Computed values

HSE06 gives interstitial W in zinc-blende GaAs [F-43m] (in its lowest form at each charge) a charge-state +1 relaxation volume, Fermi level pinned to the valence band edge of 8.4 Å3, a relaxation volume ΔV_rel of the +1 charge state, Fermi energy at the conduction band edge of 27.2 Å3, a change in formation energy per unit tensile biaxial strain in the (001) plane for charge state +1 with the Fermi level at the valence band maximum of -44 meV/%, a minimum ∂E_form/∂ε over orientations, uniaxial tension along [110] with lateral relaxation, charge state +1, Fermi level at Ev of -30 meV/% and a strain coefficient of the formation energy (tension positive) for uniaxial loading along [110] with free lateral relaxation, most positive over orientations, charge +1, Fermi level at EV of -13 meV/%.

r2SCAN gives a F_i center in zinc-blende Si0.5Ge0.5 (ordered alloy, ground-state structure in each charge state) (remark: not checked against measurements) a charge-state -1 relaxation volume, Fermi level pinned to the valence band edge of 6.4 Å3, a relaxation volume ΔV_rel of the -1 charge state, Fermi energy at the conduction band edge of 9.2 Å3, a change in formation energy per unit tensile biaxial strain in the (001) plane for charge state -1 with the Fermi level at the valence band maximum of -44 meV/%, a minimum ∂E_form/∂ε over orientations, uniaxial tension along [110] with lateral relaxation, charge state -1, Fermi level at Ev of -30 meV/% and a strain coefficient of the formation energy (tension positive) for uniaxial loading along [110] with free lateral relaxation, most positive over orientations, charge -1, Fermi level at EV of -12 meV/%.